* diffusion of the Co vacancy along the coincidence interface of B20 CoSi(001) with two sheets of graphene, matched at 4:15 surface cells, rotated by 15°, graphene strained by 0.8% and -3%: RPBE+D4 (remark: the same calculation in r2SCAN missed its lab check; an idealized interface; not relaxed in its magnetic state; its electronic state is unsure; its dispersion energy is unsure; the interface was relaxed in a higher electronic state) activation energy for migration along [100] 2.09 eV